DFT results

When the gas-phase electron–NCO collision process yielding the CN⁺ fragment ion, a neutral O atom and 2 free electrons (parent molecule: the neutral radical of the isocyanato ligand) is calculated with ωB97M-V//ωB97X-D3(BJ) (remark: not checked against measurements), the thermochemical threshold energy at 0 K is 20.01 eV.

When the reaction ZnH(NiPr2)(g) + e⁻ → ZnH⁺(g) + NiPr2(g) + 2e⁻ is calculated with r²SCAN-D4//ωB97X-D3(BJ) (remark: not checked against measurements), the thermochemical threshold energy at 0 K is 11.01 eV.

We ran B2GP-PLYP-D3(BJ)//ωB97X-D3(BJ) on the gas-phase dissociative ionization e⁻ + FeCpCl(CO) → FeCp(CO) + Cl⁺ + 2 e⁻ (remark: not checked against measurements; a ground state's spin is unsure; spin-contaminated) and found that its thermochemical threshold energy at 0 K is 16.43 eV.

When the gas-phase dissociative electron attachment e⁻ + Mo(NtBu)Me → Mo(NtBu) + CH3⁻ is calculated with B2GP-PLYP-D3(BJ)//ωB97X-D3(BJ) (remark: not checked against measurements; a ground state's spin is unsure; spin-contaminated), the thermochemical threshold energy at 0 K is 2.88 eV.

We ran CCSD(T)//ωB97X-D3(BJ) on the gas-phase dissociative electron attachment e⁻ + BMe2(O2CH) → BMe(O2CH) + CH3⁻ (remark: not checked against measurements) and found that its thermochemical threshold energy at 0 K is 3.39 eV.

We ran r²SCAN-D4//ωB97X-D3(BJ) on gas-phase dissociative attachment (e + C2H5I → H + CH2ICH2⁻, anion made up of weakly associated fragments) (parent molecule: iodoethane) (remark: not checked against measurements) and found that its thermochemical threshold energy at 0 K is 0.79 eV.

When the gas-phase ion-pair dissociation e⁻ + SnH3F → SnH2F⁺ + H⁻ + e⁻ is calculated with r²SCAN-D4//ωB97X-D3(BJ) (remark: not checked against measurements), the thermochemical threshold energy at 0 K is 10.54 eV.

When the gas-phase dissociative ionization e⁻ + As(OMe)2 → As(OMe) + OCH3⁺ (rearranged) + 2 e⁻ is calculated with B2GP-PLYP-D3(BJ)//ωB97X-D3(BJ) (remark: not checked against measurements), the thermochemical threshold energy at 0 K is 10.21 eV.

When the gas-phase ion-pair formation e⁻ + LaHEt2 → LaEt2⁺ + H⁻ + e⁻ is calculated with CCSD(T)//ωB97X-D3(BJ) (remark: not checked against measurements), the thermochemical threshold energy at 0 K is 6.91 eV.

We ran ωB97M-V//ωB97X-D3(BJ) on the gas-phase ion-pair dissociation e⁻ + FSO3H → HOSFO⁺ + O⁻ + e⁻ (parent molecule: fluorosulfonic acid) (remark: not checked against measurements) and found that its thermochemical threshold energy at 0 K is 14.03 eV.

We ran ωB97M-V//ωB97X-D3(BJ) on the gas-phase dissociative electron attachment e⁻ + SnMe2(OMe)2 → SnMe2(OMe) + OCH3⁻ (remark: not checked against measurements) and found that its thermochemical threshold energy at 0 K is 1.96 eV.

When the gas-phase dissociative electron attachment e⁻ + Hf(NMe2) → Hf + NMe2⁻ is calculated with ωB97M-V//ωB97X-D3(BJ) (remark: not checked against measurements; an atom's spin-orbit lowering may be too small), the thermochemical threshold energy at 0 K is 3.40 eV.

When electron ionization of gaseous PtBr(CO)2 with neutral loss of PtBr(CO) to leave CO⁺ and 2 free electrons is calculated with r²SCAN-D4//ωB97X-D3(BJ) (remark: not checked against measurements), the thermochemical threshold energy at 0 K is 15.31 eV.

We ran B2GP-PLYP-D3(BJ)//ωB97X-D3(BJ) on the gas-phase dissociative ionization e⁻ + PbS2 → PbS + S⁺ + 2 e⁻ (remark: not checked against measurements) and found that its thermochemical threshold energy at 0 K is 11.98 eV.

When the gas-phase ion-pair formation e⁻ + Sn(allyl)2 → Sn(allyl)⁺ + allyl⁻ + e⁻ is calculated with ωB97M-V//ωB97X-D3(BJ) (remark: not checked against measurements), the thermochemical threshold energy at 0 K is 7.67 eV.

When the gas-phase dissociative electron attachment e⁻ + AlPhCl → AlPh⁻ + Cl is calculated with ωB97M-V//ωB97X-D3(BJ) (remark: not checked against measurements), the thermochemical threshold energy at 0 K is 3.35 eV.